According to rev-vdW-DF2//r2SCAN+rVV10, the reaction Sn(NMe2)4 → Sn(NMe2)3* + NMe2* (dissociative adsorption) on bare ZrO2(-111) in the monoclinic phase (1.33 nm² cell) (remark: r2SCAN+rVV10 missed its lab check on barriers) has an E_act (adsorbed reactants → TS) of 0.32 eV, a transition-state energy relative to the separated reactants of -2.46 eV, an activation barrier for the reverse reaction of -0.01 eV and an overall ΔE‡ (greatest rise from any state to any that follows it) of 0.33 eV.

According to ωB97M-V//r2SCAN+rVV10, the reaction OH* + EtOH → OEt* + H2O (surface group's replacement) on hydroxylated wurtzite ZnO(0001), with 5.6 bridging OH per nm² (1.08 nm² cell) (remark: not checked against measurements; a barrierless path may exist; a higher saddle may lie on the way; a lower path may exist; the polar slab has an unscreened field; the product isn't quite the equation's; the saddle covers only a later part of the step; the saddle covers only part of the step) has an Eb,rev referenced to the adsorbed products of 0.03 eV.

According to r2SCAN+rVV10//rev-vdW-DF2, SiH3CH3_ad → CH3_ad + SiH3_ad on F-precovered TaSi2(10-12) (Si-term., 15.7 F_ad/nm²) (1.53 nm² cell) (remark: the same calculation in rev-vdW-DF2 missed its lab check on clean surfaces' barriers; the layer has a lower arrangement that the search missed; the barrier may be too high, as the path starts above the reactants' lowest state; the surface itself rearranges; counts from the reactant's rearranged layer; the top may be too high, as its layer is in a higher form than the reactant's; the search may have missed a lower arrangement of the layer; may include a further rebuilding of the surface) has a TS energy vs. gas-phase reactant of 1.16 eV.

At the r2SCAN molecular dynamics level, a primary knock-on tellurium atom in Sb2Te3 (tetradymite structure, bonded to 3 Sb, 140-atom cell at 0 K, at r2SCAN+rVV10's lattice, kicked about 3° off [11-20], 42° from pointing at a bonded neighbour, on a line that passes 0.2 Å from the Te atom 4.3 Å ahead) shows a max. PKA displacement (E_PKA = 14.3 eV) of 4.35 angstrom.

According to r2SCAN, an N dangling bond backed by two Si in which Se replaces the N, close to the interface of Si3N4 and the polar faces of GaN (5.4 Å into the amorphous Si3N4 from interface 1, the Ga face, (0001), of GaN against Si3N4) (remark: one site in one model; a metastable level in HSE06; the defect moves or rebonds away from this site; the same calculation in HSE06 missed its lab check) has a (+2/+1) charge transition level above the VBM of GaN of 1.30 eV.

According to r2SCAN+rVV10, a single silicon atom on a pristine suspended single-layer 1H-WSe2 membrane (remark: r2SCAN+rVV10 missed the one such barrier measured; bonds of the sheet break open; new bonds form within the sheet; a trap on the path costs more to leave; the atom probably desorbs more easily than it passes; assumes that the spin changes freely) has an energy barrier for passing through the sheet from the landing site of 1.49 eV.

According to HSE06 on r2SCAN+rVV10 geometries, antipolar orthorhombic (Pbca) ZrO2 with Gd on 12.5% of the cation sites and compensating vacancies on 3.12% of the O sites (clamped to the polar phase's (111) plane at +2% biaxial strain, in its own lowest orientation, one quasi-random Zr28Gd4O62 cell) (remark: not checked against measurements; the polar phase is strongly distorted; a more distorted form of the stress-free polar phase is lower) has a film energy relative to the polar orthorhombic phase (Pca2_1) film of -16.6 meV per formula unit.

At the r2SCAN level, vacancy-assisted diffusion of substitutional zinc on beryllium sites in bromellite (BeO) (path: the lowest for long-range travel within one plane, charge -2) (remark: a rival form or path lies close; not checked against measurements) shows a diffusion barrier at -1.5% volume change under isotropic (hydrostatic) strain of 1.699 eV, a diffusion barrier at +1.5% volume change under isotropic (hydrostatic) strain of 1.705 eV, a migration energy at -2% biaxial strain in the (001) plane of 1.707 eV, a migration energy at +2% biaxial strain in the (001) plane of 1.671 eV, a lowest migration barrier over all orientations with uniaxial stress along [100] giving -1% strain of 1.641 eV and a lowest migration barrier over all orientations with uniaxial stress along [100] giving +1% strain of 1.658 eV.

According to binary-encounter-Bethe (BEB) theory on G0W0 levels//ωB97X-D3(BJ), gaseous Mo(N2) (name: (dinitrogen)molybdenum) (remark: not checked against measurements) has a total EI cross section (50 eV) of 9.81 Å², a total EI cross section (70 eV) of 10.0 Å², a total EI cross section (100 eV) of 9.61 Å², a total EI cross section (200 eV) of 7.60 Å², a total EI cross section (500 eV) of 4.49 Å² and a total EI cross section (1000 eV) of 2.73 Å².

At the LAK on r2SCAN geometries level, Ti-doped Ge (Fd-3m, 3.12 at.% substitutional Ti, 1.4×10²¹ cm⁻³) (periodic array of neutral dopants, at the undoped r2SCAN lattice, no spin-orbit coupling, conduction band edge taken at L) (remark: not checked against measurements) shows a dopant-induced shift of the lowest CBM sublevel of 0.029 eV, an unfolded spectral weight of the lowest component of the split conduction band minimum of 64 %, a dopant-induced shift of the second-lowest CBM sublevel of 0.494 eV, a spectral weight (split conduction band edge, 2nd-lowest level) of 10 %, an energy shift due to doping of the third-lowest-lying level of the split conduction band bottom of 1.417 eV and a share of spectral weight in the third-lowest sublevel of the split CBM of 10 %.

According to harmonic transition-state theory on optB88-vdW//rev-vdW-DF2, the reaction Si3H8* → SiH3SiH2* + SiH3* on Si-terminated IrSi(011) (axes b < a < c) precovered with 8.9 Cl per nm² (1.57 nm² cell) (remark: the same calculation in rev-vdW-DF2 missed its lab check on clean surfaces' barriers; only an estimate, as no saddle converged) has a log10(kf/s⁻¹) at 200 °C of -15.1, a log10(kf/s⁻¹) at 300 °C of -10.1, a log10(kf/s⁻¹) at 400 °C of -6.5, a log10(k_rev/s⁻¹) at 300 °C, per site at unit coverages of -20.3 and a log10 of the unblocked reaction probability per gas-surface encounter at 300 °C (no blocking by the layer) of -21.6.

According to RPBE on r2SCAN geometries, the Ag(Al) defect in AuAl2 in Fm-3m (remark: not checked against measurements) has a dissolution energy of Ag with elemental bulk Ag and Al as reference states of 0.83 eV.

According to HSE06, a Ga atom (bonded to 4 N at 1.94 to 1.98 Å; 2.0 Å from the defect's centre; 1.6 Å into the GaN from the interface at the N face (000-1) of GaN) at an N dangling bond (backed by three Ga) (charge 0; spin moment 1 μB; 1.2 Å into the GaN from the interface at the N face (000-1) of GaN) in a stack of HfO2/GaN(0001) (remark: one small model of the interface) has a ground-state intrinsic atomic orbital charge q_IAO of Ga of 0.78 e.

According to optB86b-vdW, a H-MoTe2 monolayer on polar monolayer Ga2Te3 with the α-In2Se3 structure (2×2 on √3×√3 cells, rotated by 30°, the polar layer strained to fit, as the polar layer's dipole switches from away from H-MoTe2 to toward it) (remark: not checked against measurements; rough, as the gap is nearly or fully closed; sensitive to the choice of valence shells) has an energy difference per unit area (final minus initial) of 1.49 meV/Å².

At the r2SCAN with half a core hole level, an O atom (of a hydroxyl; neighbours Ga at 1.89 Å (which has 4 O), Zn at 2.03 Å (4 O), Zn at 2.13 Å (5 O); H at 1.018 Å; 1.02 Å from the defect) at interstitial H (charge +1; as a hydroxyl; nearest metals Ga at 2.2 Å, Zn at 2.4 Å, Zn at 2.4 Å, Zn at 2.5 Å and In at 2.7 Å) in amorphous InGaZnO4 cooled from the melt at 3 K/ps (1 eV broadening, energy scale calibrated to ZnO's measured peak) (remark: such values missed their lab check; a learned potential made the glass) shows an E_onset (O K-edge, σ = 0.25 Mb) of 534.20 eV, a center of gravity of the O K-edge absorption from 528 to 548 eV of 540.78 eV and an O K-edge XAS peak position (only peak) of 541.4 eV.

According to DD-PBE0 on HSE06 geometries, B on Si's site next to N on O's site in HfSiO4 in I41/amd (charge +3, spin 1/2, about C1 symmetry, nucleus: Hf with 8 O at 2.00 to 2.43 Å, 3.32 Å from the atom with the most spin) has a net spin within the atom's Voronoi cell of 0.014 electrons.